DFT results

Crystal	Case	Theory	Remark	Result
ferroelectric Pca21-phase ZrO2 with uncompensated V_O (3.12% of O sites)	(001)-oriented layer strained 0% along both in-plane axes, Zr32O62 cell	r2SCAN+rVV10	not checked against measurements	lattice constant a 5.269 Å; lattice constant b 5.063 Å; lattice constant c 5.063 Å
layered hexagonal phase of GaN containing zinc at 8.33% and hafnium at 8.33% of the cation sites, constrained to stay flat	unstressed, disorder represented by a single Ga40Zn4Hf4N48 quasirandom cell	r2SCAN+rVV10	not checked against measurements	lattice constant a 3.343 Å; lattice constant c 4.709 Å
TiO2 anatase	(001) film strained 50% of the way to the lattice of LaNiO3, space group I41/amd, the ideal anatase cell's axes a ≤ b	DFT (LDA)	not checked against measurements	lattice constant a 3.751 Å; lattice constant b 3.751 Å; lattice constant c 9.429 Å; volume per formula unit 33.16 Å³
GaN:B (4.17 cat%), layered hexagonal structure with the layers fixed flat	film constrained in plane to the (0001) net of the wurtzite phase, equibiaxial strain -3%, alloy modeled by one Ga46B2N48 SQS	DFT (LDA)	not checked against measurements	lattice constant a 3.033 Å; lattice constant c 5.868 Å